Compound	Symmetry	System	Functional	Remark	Result
GeSiN2O	Cm	neutral V_{Ge} defect, 35-atom supercell, -1.5% in-plane biaxial strain, (001)-oriented in the ordered crystal's frame, pure-element reservoirs	SevenNet-l3i5 (machine-learned potential)	-	ΔE_f 9.55 eV
ordered Ge0.5Si4.5C	Pm	-	PBEsol	-	unit cell dimension a 6.269 Å; length of lattice vector b 3.553 Å; length of lattice vector c 8.771 Å
ordered InTe0.5Se0.25S0.25	-	nanosheet	revPBE+D3(BJ)	doubtful	CBM depth below vacuum 3.90 eV
Si-II(001) slab	-	8.6-Å-thick slab	PBEsol	doubtful	near-Fermi-level density of states (DOS, window half-width ≈ 0.2 eV) 0.523 states/eV per atom
2H-WSSe	P6_3mc	nanosheet, 3 monolayers	PBE+D3(BJ)	-	cleavage energy 0.66 J m⁻²
RuNbO4(100) slab	Cmmm	13.0-Å-thick slab	optB88-vdW	-	near-Fermi-level density of states (DOS, window half-width ≈ 0.2 eV) 0.700 states/eV per atom
PtNi3(100) slab	C2/m	12.7-Å-thick slab	PBE	-	mean NN distance 2.522 Å; height difference between the highest and lowest nuclei in the film 10.68 Å; shortest interatomic contact 2.487 Å
PTaC2	P3m1	nanosheet, 2 monolayers	r2SCAN	doubtful	work function φ 5.93 eV